Computed values

Task: estimate the harmonic transition-state theory on rev-vdW-DF2 result for the decomposition of adsorbed Ir(acac)3 to adsorbed Ir(acac)2 and adsorbed acetylacetonate on the iridium (211) surface precovered with 5.5 hydrogen atoms per square nanometer (1.82 nm² cell, acac: acetylacetonate) (remark: this method missed its lab check on clean surfaces' barriers; DFT didn't follow the whole path; may be too fast, as any rise to the separated fragments isn't counted).
Answer: log10 of the forward rate constant in s⁻¹ at 200 °C 2.3, log10 of the forward rate constant in s⁻¹ at 300 °C 4.5 and log10 of the forward rate constant in s⁻¹ at 400 °C 6.0